DFT results

## Ag$_{2}$AuSb (space group I4/mmm)
r²SCAN results
ε$_{2}$ at 0.5 eV excluding the intraband (Drude) term: 70
ε$_{2}$ at 0.75 eV excluding the intraband (Drude) term: 53
ε$_{2}$ at 1 eV excluding the intraband (Drude) term: 36
ε$_{2}$ at 1.25 eV excluding the intraband (Drude) term: 28
ε$_{2}$ at 1.5 eV excluding the intraband (Drude) term: 22
ε$_{2}$ at 2 eV excluding the intraband (Drude) term: 14